Simulation summary

CuWS4 (P2/c), external pressure of 4 GPa
functional: DFT (r2SCAN)
lattice constant a: 5.193 Å
lattice constant b: 6.879 Å
lattice constant c: 5.854 Å
density: 5.966 g/cm³
mean distance to the nearest neighbour: 2.286 Å
shortest distance from Cu to its first shell of neighbours: 2.318 Å

CdCoC4N4Se4 (I-4)
functional: hybrid DFT (HSE06)
mean electron mass: 1.42 electron masses

Gd2CN2O2 (P-3m1), ε_biax = +0.8% in the (0001) plane
functional: SevenNet-l3i5 (machine-learned potential)
volume: 15.0 Å³ per atom

Sn3Se4 (P2_1/c)
functional: DFT (LDA)
remark: doubtful: it includes the strain energy of another functional's geometry
energy of formation: -0.30 eV per atom

Ca3Al3Sn2VO14 (P321)
functional: optPBE-vdW
volume: 12.8 Å³ per atom

Hf4Zr2FeAs2 (Amm2), -1% [010] uniaxial strain
functional: SOGGA
volume: 18.1 Å³ per atom

YTiPt2 (P4/mmm)
functional: DFT (PBEsol)
density of states within about 0.2 eV of the Fermi level: 0.777 states/eV per atom
mean Fermi velocity: 3.820 10⁵ m/s

Mo5Pt4Mn (P4/mmm)
functional: hybrid DFT (HSE06)
remark: doubtful
density of states within about 0.2 eV of the Fermi level: 0.623 states/eV per atom

Zn2Bi2O7 (C2/m)
functional: DFT (r2SCAN)
density: 6.845 g/cm³
mean distance to the nearest neighbour: 1.995 Å
lattice constant a: 7.024 Å
lattice constant b: 8.724 Å
lattice constant c: 5.393 Å
β of the conventional cell: 104.1 °

LaAuO3 (Pm-3m)
functional: DFT (PBEsol)
density of states within about 0.2 eV of the Fermi level: 0.152 states/eV per atom

BaCu3O4 (Cmmm)
functional: DFT (r2SCAN)
remark: doubtful: the run may have ended in a false, metastable or unconverged electronic or spin state
density of states within about 0.2 eV of the Fermi level: 0.406 states/eV per atom

Sc3Ni (Cmcm)
functional: DFT (r2SCAN)
lattice constant a: 3.327 Å
lattice constant b: 11.18 Å
lattice constant c: 8.964 Å
density: 3.856 g/cm³
mean distance to the nearest neighbour: 2.602 Å

TaAg3 (I4/mmm), constrained to the TaPd3 lattice
functional: hybrid DFT (HSE06)
theoretical band gap: 0.00 eV

IrNi5 (C2/m), uniaxial [001] strain of +1.6%, laterally clamped
functional: DFT (PBEsol)
density of states within about 0.2 eV of the Fermi level: 1.737 states/eV per atom
spin polarisation near the Fermi level: -34.69 %
largest spin moment on one atom: 0.610 μB
energy relative to the unstrained cell: 3.318 meV/atom
uniaxial stress, positive in tension: 6.122 GPa

monoclinic BaBiO3 (C2/m), +1.8% shear strain between [010] and [100]
functional: PET-OMAD-S (machine-learned potential)
energy relative to the unstrained cell: 0.576 meV/atom
shear stress: 0.628 GPa

RhAl5 (P4/mmm)
functional: PET-OMat-S (machine-learned potential)
elastic constant C44: 22.95 GPa
Poisson's ratio (Hill average): 0.332
longitudinal speed of sound in a polycrystal: 5.769 km/s
transverse speed of sound in a polycrystal: 2.894 km/s
elastic Debye temperature: 386.6 K

GaAl5P5As (P3m1)
functional: PET-OMAD-S (machine-learned potential)
shear modulus (Hill average): 42.32 GPa
Young's modulus (Hill average): 107.8 GPa
elastic constant C11: 144.1 GPa
elastic constant C12: 51.64 GPa
elastic constant C13: 42.49 GPa
elastic constant C33: 153.4 GPa

Ca2NbO3 (C2/m)
functional: DFT (r2SCAN)
remark: doubtful: the cells may be in different spin or electronic states, so their differences needn't come from the stated change
volume: 12.4 Å³ per atom

C7Cl5N (Pc)
functional: rVV10
mean electron mass: 2.32 electron masses

TiNi3 (Fm-3m)
functional: TPSS
density of states within about 0.2 eV of the Fermi level: 0.837 states/eV per atom
mean Fermi velocity: 2.634 10⁵ m/s

Sr2Pt3ZnSb4 (P-4m2)
functional: DFT (PBEsol)
energy of formation: -0.71 eV per atom

BaLiBi (P6_3/mmc)
functional: DFT (PBEsol)
volume: 32.4 Å³ per atom

HgF (I4/mmm)
functional: GW (G0W0 from r²SCAN)
theoretical band gap: 3.60 eV

Mg2GeSiO6 (Cc), -1.2% [001] uniaxial strain
functional: PBE0@PBE
theoretical band gap: 6.16 eV